Simulation summary

B2Al5P7 (space group R3m, #160)
functional: PET-OMAD-S (machine-learned potential)
formation enthalpy: -0.31 eV atom⁻¹

SrHfTeO6 (space group P312, #149)
functional: QSGW
calculated band gap: 6.50 eV

Pt6Mn5Fe (space group C2/m, #12)
functional: MACE-MPA-0 (machine-learned potential)
formation enthalpy: -0.25 eV atom⁻¹

Pt5TiGe3 (space group Amm2, #38)
functional: GGA-PBEsol
formation enthalpy: -0.49 eV atom⁻¹

Li2RhGa (space group F-43m, #216)
functional: LDA
DOS within ~0.2 eV of EF: 0.317 states/eV per atom
mean Fermi velocity ⟨vF⟩: 7.942 10⁵ m/s

Ti5RuFe4 (space group P4/mmm, #123)
functional: SCAN
remark: doubtful: it includes the strain energy of another functional's geometry
formation enthalpy: -0.49 eV atom⁻¹

FeCo2Te4 (space group C2/m, #12)
functional: GGA-PBEsol
net magnetic moment μ: 0.13 μB per atom

CrSi (space group P2_12_12_1, #19)
functional: r²SCAN
DOS within ~0.2 eV of EF: 0.970 states/eV per atom